[r2SCAN ΔSCF on r2SCAN+rVV10 geometries] clean RuAl(110), I atom (in ISi; bonded to Si) of reacted SiI4 (split into ISi (on Ru) and 3 × I (on Ru)), surface concentration Γ = 1.00 nm⁻² (remark: not checked against measurements; other products may be lower): initial-state part of the I 3d5/2 shift (relative to I bonded to Si in gaseous SiI4, after adding the adsorbate-free surface's work function) = -0.04 eV